Simulation summary

| crystal | case | functional | remark | work function Φ [eV] |
|---|---|---|---|---|
| Sc2Se3 (scandium selenide) | cadmium substituting for scandium in a sheet, 1 in 14 | TASK | doubtful | 6.96 |